Computed values

Task: estimate the scalar-relativistic ωB97M-V result for the isolated neutral K–Ni diatomic system (lowest-lying state found, central collision (b = 0), energy in the centre-of-mass frame) (remark: not checked against measurements).
Answer: distance of closest approach (at 1000 eV) 0.502 Å and distance of closest approach (at 3000 eV) 0.3348 Å

Q: What does HSE06 ΔSCF give for an Al atom (bonded to 4 O at 1.74 to 1.82 Å; 4.7 Å from the defect's centre; 1.9 Å into the amorphous Al2O3 from the interface) at interstitial H (charge +1; 1.9 Å into the amorphous SiO2 from the interface) in a stack of non-crystalline Al₂O₃ layer over a non-crystalline SiO₂ underlayer (remark: atoms' shifts narrowly missed their lab check; one small model of the interface; the frozen core made Al's shifts 12% off in test molecules)?
A: The core-level Al 2p binding-energy shift (relative to the same atom without the defect) is 0.34 eV.

Task: estimate the transition-state theory on rev-vdW-DF2//r²SCAN+rVV10 result for the reaction HfCp(NMe2)3 → Hf(C5H5)(NMe2)2* + NMe2* (HfCp(NMe2)3 = (cyclopentadienyl)tris(dimethylamido)hafnium) at a full inhibitor layer of (dimethylamino)trimethylsilane (bound by SiMe3(NMe2) → SiC5H14N* + ½ H2; 2.0 per nm²) on clean W(110) surface (surface cell area 1.48 nm², p = 10 Pa) (remark: not checked against measurements; from a constrained structure, not a true saddle; the final products' energy is unknown; the inhibitors move aside, over an unknown barrier; with estimated vibrations).
Answer: log10 of the net rate per site in s⁻¹, ignoring competing reactions (150 °C) -35.1, log10 of the net rate per site in s⁻¹, ignoring competing reactions (250 °C) -29.8 and log10 of the net rate per site in s⁻¹, ignoring competing reactions (350 °C) -26.1

Task: estimate the r²SCAN+rVV10 result for the reaction H2O(g) → OH* + H* (dissociative adsorption) at neighbouring atoms of two dimers in one row (bare Si and bare Si) on clean Si(001)-(2×1) (2.36 nm² slab cell).
Answer: O-Si distance at the transition state (a bond that the reaction forms) 1.80 Å, H-Si distance at the transition state (a bond that the reaction forms) 1.86 Å, O-H distance at the transition state (a bond that the reaction breaks) 1.27 Å and lower bound on the transition state's imaginary frequency 1255 cm-1

Task: estimate the HSE06-D3(BJ)//r²SCAN+rVV10 result for the reaction [CH3O3S]* + MoO2Cl2 → Cl* + [CH3O3S]MoO2Cl at a full inhibitor layer of methanesulfonic acid (bound by MeSO3H + NH2* → CH3SO3* + NH3; 3.4 per nm²) on amorphous Si3N4 with 4.3 NH2 and 4.3 NH per nm² (1.16 nm² cell) (remark: not checked against measurements; from a constrained structure, not a true saddle; its edge-sharing tetrahedra may be unusually reactive; one patch of a glass that a learned potential made; the slab has a lower form).
Answer: transition-state energy (relative to the separated reactants) 1.56 eV and activation barrier (from the adsorbed state) 2.45 eV

Q: What does CCSD(T)//ωB97X-D3(BJ) give for the unimolecular decomposition of GaH₃(AsH₃)(g) to GaH₂(AsH₃)(g) and H(g) (remark: not checked against measurements)?
A: The bond dissociation energy at 0 K is 3.46 eV.

Q: What does LAK + Boltzmann transport with a constant relaxation time give for α-MoGe₂ (after r2SCAN structural relaxation, unit cell with b < a < c) (remark: the same calculation in r2SCAN missed its lab check on Hall coefficients for a constant mean free path; a component's sign depends on the scattering that is assumed)?
A: The ordinary weak-field Hall coefficient at 295 K (negative if electron-like) (field along a) is -3.83 ×10⁻¹⁰ m³/C, the ordinary weak-field Hall coefficient at 295 K (negative if electron-like) (field along b) is -107 ×10⁻¹⁰ m³/C, the ordinary weak-field Hall coefficient at 295 K (negative if electron-like) (field along c) is -110 ×10⁻¹⁰ m³/C and the ordinary weak-field Hall coefficient at 295 K (negative if electron-like) (averaged over directions) is -73.5 ×10⁻¹⁰ m³/C.

Task: estimate the DFT (r2SCAN) result for an O atom (bonded to 1 In and 2 Ga; 3.89 Å from the defect) at interstitial H (charge +1; as a hydroxyl; nearest metals Zn at 2.3 Å, Ga at 2.4 Å, Zn at 2.8 Å, In at 3.0 Å and Ga at 3.1 Å) in amorphous InGaZnO4 (remark: such values missed their lab check; a learned potential made the glass; the structure isn't a minimum in HSE06; includes a lasting rearrangement of the glass).
Answer: quadrupole coupling C_Q of ¹⁷O 6.02 MHz and field-gradient asymmetry η 0.51

Q: What does r²SCAN with HSE06 band edges give for an interstitial As atom (Asᵢ) in alpha-Al₂O₃ (No. 167) (remark: a lower state may be missing; the guest may have taken a host atom's site; a further charge may be stable)?
A: The highest stable charge is 5 e and the lowest stable charge is -3 e.

Task: estimate the PBEsol on r²SCAN+rVV10 geometries result for a free-standing (100) film of 6 cation layers cut from antipolar orthorhombic (Pbca) ZrO2 (indexed on a 10.1 × 5.3 × 5.1 Å cell, with 1 HCl taken up on each face per 27 Å² cell) (remark: not checked against measurements; sensitive to the arrangement of H).
Answer: magnitude of the difference between its faces' vacuum levels 0.00 eV

Q: What does r²SCAN+rVV10//rev-vdW-DF2 give for the reaction Ta((CH3)3CN)* → TaN* + CH3C(CH3)CH3* on N-terminated ε-TaN(10-11) (remark: this method puts whole depositions too far uphill)?
A: The reaction energy (each species adsorbed separately) is -0.79 eV.

Q: What does r²SCAN ΔSCF on r²SCAN+rVV10 geometries give for a W atom (in F5W; bonded to 5 F, and to 2 O of the surface) of the adsorbed product of the step O-H* + WF6 → O-WF5* + HF on hydroxylated (1̄11) face of monoclinic-phase HfO₂ bearing 2.3 terminal and 2.3 bridging OH groups per square nanometer (at a coverage of 0.76/nm²) (remark: its lab check passed, but had no case like this; its calibration, in a metal, may not carry over; the product may have lower forms; less sure, as electrons probably drifted into a level that the hole pulls down; functionals disagree widely; less sure for a transition metal in a compound)?
A: The core-level W 4f7/2 binding energy (from the vacuum level of the adsorbate-free surface, calibrated to one measured line) is 41.63 eV.